r2SCAN + SOC run on Mo4Mn (I4/m) finished: MAE/V = -0.94 MJ/m³, magnetic anisotropy energy (MAE) = -0.45 meV per magnetic atom
r²SCAN run on La2Pt4GaAl (P-3m1) finished: lightness in the CIE L*a*b* color space = 71, a* = 7, yellowness (b*) = -1, CIELAB chroma C* = 8
r²SCAN run on orthorhombic Ca7Pd2Ag2 (Imm2) finished: imaginary part of the interband dielectric function at 3 eV = 4.2, imaginary part of the interband dielectric function at 5 eV = 2.9
r²SCAN run on tetragonal HfZrPd2Cu2Al2 (P-4m2) finished: E_f = -0.6 eV/atom